triclinic Hf5Ti3C2N4 (P1, no. 1); HISS (remark: doubtful: it includes the strain energy of another functional's geometry); energy of mixing from Hf4CN2 and Ti4CN2 in the P1 structure 47.56 meV/atom